## α-cristobalite SiO2, (100)-oriented surface, 5.0 Å film
DFT-PBE results
surface formation energy: 0.81 J m⁻²
observed: SiO2 (amorphous): mean surface energy = 0.26 J/m² (296 K, total surface energy (enthalpy), heat of solution)